Calculated properties

crystal	case	method	average bond length for the stretching mode [angstrom]
(101) surface of α-cristobalite SiO2 with 4.9 Q³ silanols/nm²	band of the O-H stretch of OH bonded to Si (2 modes per cell) at the reacting site before the step O-H* + Hf(MeCp)2Me(OMe) → O-Hf(MeCp)2(OMe)* + CH4, slab model with a cell area of 1.6 nm²	PBEsol	0.979